DFT results

compound & system & functional & remark & result \\
\hline
amorphous HfO2 with 6.7 OH per nm² & surface Hf atom (bonded to 6 O, and to O of the adsorbate; 3.0 Å below the adsorbate-free surface's top heavy atom) beside intact adsorbed H2O, coverage 0.84 per nm² & HSE06 ΔSCF on r²SCAN+rVV10 geometries & its lab check passed, but had no case like this; one small patch, and a learned potential made the glass; its calibration, in a metal, may not carry over; less sure for a transition metal in a compound & BE(Hf 4f7/2) relative to E$_{vac}$ of the surface prior to adsorption (single-line experimental calibration) 20.90 eV \\
OH-terminated α-cristobalite SiO$_{2}$(101) bearing 4.9 single Si–OH groups per square nanometer & Hf atom (in C6H20HfN3O3Zr; bonded to 3 O, and to 2 O of the surface) of the adsorbed product of the step Hf-O-H* + Zr(NMe2)4 → Hf-O-Zr(NMe2)3* + HNMe2 (earlier: HfCl4 binds at O-H and loses Cl as HCl, then H2O replaces the grafted group's Cl with OH, releasing HCl (three times)), coverage 0.61 per nm² & HSE06 ΔSCF on r²SCAN+rVV10 geometries & its lab check passed, but had no case like this; its calibration, in a metal, may not carry over; the product may have lower forms; less sure, as electrons probably drifted into a level that the hole pulls down; less sure for a transition metal in a compound & BE(Hf 4f7/2) relative to E$_{vac}$ of the surface prior to adsorption (single-line experimental calibration) 22.46 eV \\
bare (110)-oriented molybdenum surface & Hf atom (in C10H9ClHf; bonded to 10 C and Cl, and to 3 Mo of the surface) of reacted HfCp2Cl2 (split into C10H9ClHf (on Mo), H (on Mo) and Cl (on Mo)), coverage 0.89 per nm² & r²SCAN ΔSCF on r²SCAN+rVV10 geometries & its lab check passed, but had no case like this; its calibration, in a metal, may not carry over; other products may be lower; less sure for a transition metal in a compound & Fermi-referenced Hf 4f7/2 XPS binding energy calibrated to a single measured peak 15.49 eV \\
gaseous dichlorobis(cyclopentadienyl)hafnium (HfCp2Cl2) & Hf atom (bonded to 2 Cl and 10 C), isolated molecule & r²SCAN ΔSCF on r²SCAN+rVV10 geometries & its lab check passed, but lacked some of these elements; its calibration, in a metal, may not carry over; less sure for a transition metal in a compound & hafnium 4f7/2 ionisation energy referred to the vacuum level and calibrated against one measured line 22.21 eV \\
clean surface of Al$_{2}$O$_{3}$ in the amorphous phase & Hf atom (in Cl3Hf; bonded to 3 Cl, and to 2 O of the surface) of reacted HfCl4 (split into Cl3Hf (on Al and O) and Cl (on Al)), coverage 0.90 per nm² & r²SCAN ΔSCF on r²SCAN+rVV10 geometries & its lab check passed, but had no case like this; one small patch, and a learned potential made the glass; its calibration, in a metal, may not carry over; other products may be lower; less sure for a transition metal in a compound & BE(Hf 4f7/2) relative to E$_{vac}$ of the surface prior to adsorption (single-line experimental calibration) 23.52 eV \\
(0001) surface of β-Si$_{3}$N$_{4}$ with NH$_{2}$ and NH coverages of 6.0 and 6.0 nm⁻² & Hf atom (in ClH4HfN2; bonded to 2 N and Cl, and to 4 N of the surface) of the adsorbed product of the step N-HfCl2(NH2)* + NH3 → N-HfCl(NH2)2* + HCl (earlier: HfCl4 binds at N-H and loses Cl as HCl, then NH3 replaces the grafted group's Cl with NH2, releasing HCl), coverage 0.67 per nm² & HSE06 ΔSCF on r²SCAN+rVV10 geometries & its lab check passed, but had no case like this; its calibration, in a metal, may not carry over; the product may have lower forms; less sure for a transition metal in a compound & BE(Hf 4f7/2) relative to E$_{vac}$ of the surface prior to adsorption (single-line experimental calibration) 19.43 eV \\
bare (110)-oriented tungsten surface & Hf atom (bonded to 4 Cl, and to 4 W of the surface) of intact adsorbed HfCl4, coverage 0.88 per nm² & RPBE ΔSCF on r²SCAN+rVV10 geometries & its lab check passed, but had no case like this; its calibration, in a metal, may not carry over; less sure for a transition metal in a compound & Fermi-referenced Hf 4f7/2 XPS binding energy calibrated to a single measured peak 15.10 eV \\
InGaZnO$_{4}$ (amorphous, 6.9 surface OH per nm²) & Hf atom (in C6H18HfN3; bonded to 3 N, and to 2 O of the surface) of the adsorbed product of the step O-H* + Hf(NMe2)4 → O-Hf(NMe2)3* + HNMe2, coverage 0.86 per nm² & PBEsol ΔSCF on r²SCAN+rVV10 geometries & its lab check passed, but had no case like this; one small patch, and a learned potential made the glass; the surface is metastable, as it has a lower form; its calibration, in a metal, may not carry over; the product may have lower forms; less sure for a transition metal in a compound & BE(Hf 4f7/2) relative to E$_{vac}$ of the surface prior to adsorption (single-line experimental calibration) 19.93 eV \\
zinc-blende ZnS(110), with one H2S for each top Zn, a third of them split into SH and H & Hf atom (in C6H18HfN3; bonded to 3 N, and to 2 S of the surface) of the adsorbed product of the step S-H* + Hf(NMe2)4 → S-Hf(NMe2)3* + HNMe2, coverage 0.82 per nm² & r²SCAN ΔSCF on r²SCAN+rVV10 geometries & its lab check passed, but had no case like this; the surface is metastable, as it has a lower form; its calibration, in a metal, may not carry over; the product may have lower forms; less sure for a transition metal in a compound & BE(Hf 4f7/2) relative to E$_{vac}$ of the surface prior to adsorption (single-line experimental calibration) 20.04 eV \\
AlN(0001), with OH on three in four of the top Al atoms and H2O on the rest & Hf atom (in Cl3Hf; bonded to 3 Cl, and to 3 O of the surface) of reacted HfCl4 (split into Cl3Hf (on O) and Cl (with no bond to the surface)), coverage 1.00 per nm² & HSE06 ΔSCF on r²SCAN+rVV10 geometries & its lab check passed, but had no case like this; the slab has an unscreened polarization field; the surface is metastable, as it has a lower form; the slab's own field lowers the top's lines by roughly 0.55 eV against the substrate's; its calibration, in a metal, may not carry over; other products may be lower; less sure for a transition metal in a compound & BE(Hf 4f7/2) relative to E$_{vac}$ of the surface prior to adsorption (single-line experimental calibration) 21.97 eV \\